Task: estimate the DFT-r2SCAN result for Al segregated at the Σ7 (321)[-111] symmetric tilt grain boundary in fcc Cu (one Cu atom replaced by solute per 0.96 nm² of GB, 0.5 Å from the boundary plane) (remark: this method missed its lab check).
Answer: segregation energy from a substitutional site in bulk Cu (negative if bound) -0.10 eV

Task: estimate the DFT-r2SCAN result for Si at the coincidence interface of Cu(111) with Ta-terminated trigonal Ta2N(0001) (one solute atom per 0.72 nm², matched at 13:9 surface cells, rotated by 13.9°, Ta2N strained by -1.2% and -1.2%) (remark: not checked against measurements; an idealized interface, with no sites tried inside the Ta2N).
Answer: segregation energy from a substitutional site in bulk Cu (negative if bound) (most stable site) -0.45 eV